First-principles data

Crystal; Case; Theory; WF at 0.9 per nm² [eV]; Layer-averaged Bader charge of the adsorbates at a surface density of 0.9 nm⁻² [e]; WF at 3.7 per nm² [eV]; Layer-averaged Bader charge of the adsorbates at a surface density of 3.7 nm⁻² [e]; WF at 5.6 per nm² [eV]; Layer-averaged Bader charge of the adsorbates at a surface density of 5.6 nm⁻² [e]
atomic P adlayer on Rh(211); A = 1.07 nm²; rev-vdW-DF2; 5.19; 0.02; 5.29; 0.05; 5.29; 0.09